Simulation summary

Pca2₁ Hf0.5Zr0.5O2 with 18.8% Sc on cation sites, compensated by vacancies on 4.69% of O sites, zero external stress, one Hf13Zr13Sc6O61 SQS supercell, one domain, index 1 for the long axis and 3 for the polar axis, pointing along P relative to fluorite
functional: r2SCAN
remark: not checked against measurements; the polar phase is strongly distorted; a more distorted form of the stress-free polar phase is lower
elastic constant C44: 62 GPa
elastic constant C55: 49 GPa
elastic constant C66: 79 GPa

Pca2₁ HfO2 with 12.5% Cr on cation sites, compensated by vacancies on 3.12% of O sites, zero external stress, one Hf28Cr4O62 SQS supercell, one domain, index 1 for the long axis and 3 for the polar axis, pointing along P relative to fluorite
functional: HSE06
remark: not checked against measurements
elastic constant C44: 82 GPa
elastic constant C55: 69 GPa
elastic constant C66: 105 GPa

Pca2₁ HfO2 with 6.25% Nd on cation sites, compensated by vacancies on 1.56% of O sites, film orientation (111), biaxial strain +2%, alloy model: one Hf30Nd2O63 SQS, domain state: single, tensor axes: 1 = long axis, 3 = P direction from the fluorite reference
functional: PBEsol
remark: not checked against measurements
elastic constant C44: 76 GPa
elastic constant C55: 55 GPa
elastic constant C66: 95 GPa

Hf0.5Zr0.5O2:(Ba,Ta) in the polar Pca2₁ phase, on 6.25% and 12.5% of cation sites respectively, zero external stress, one Hf13Zr13Ta4Ba2O64 SQS supercell, one domain, index 1 for the long axis and 3 for the polar axis, pointing along P relative to fluorite
functional: r2SCAN+rVV10
remark: not checked against measurements
elastic constant C44: 87 GPa
elastic constant C55: 81 GPa
elastic constant C66: 109 GPa